First-principles data

Q: What does r2SCAN give for amorphous As44In18S38 (remark: a learned potential made the glass)?
A: The static k value is 15.271.

Task: estimate the r2SCAN result for Ti₀.₈₆Nb₀.₁₄O₂.₀₇ glass (remark: a learned potential made the glass).
Answer: static k value 31.242

Q: What does r2SCAN give for In₀.₈₃Zn₀.₁₇Ox glass (remark: a learned potential made the glass)?
A: The static k value is 15.235.

Q: What does r2SCAN give for Al₀.₇₈Si₀.₂₂O₁.₆₁ glass (remark: a learned potential made the glass)?
A: The static k value is 7.726.

Q: What does r2SCAN give for Ta₀.₄₃Y₀.₃₅Hf₀.₂₂O₂.₀₄ glass (remark: a learned potential made the glass)?
A: The static k value is 20.407.

Q: What does r2SCAN give for Zr₀.₇₉Si₀.₂₁O₂ glass (remark: a learned potential made the glass)?
A: The static k value is 19.157.

Q: What does r2SCAN give for Si₀.₅₄Zr₀.₁₈Ca₀.₁₅B₀.₁₃O₁.₇₈ glass (remark: a learned potential made the glass)?
A: The static k value is 6.847.

Task: estimate the r2SCAN result for La₀.₇₁Ti₀.₁₅Y₀.₁₄O₁.₅₈ glass (remark: a learned potential made the glass).
Answer: static k value 23.246